Computed values

Calculations on the (101) surface of ThCr2Si2-type SrCo2P2 in I4/mmm (7.1 Å film) with WC (remark: doubtful: it includes the strain energy of another functional's geometry) yield a surface energy γ of 1.43 J m-2.
With optB88-vdW, we obtain for Al₁₃In₂GeP₁₂As₄ in P1 (remark: doubtful) a highest spin moment of any atom of 0.000 μB.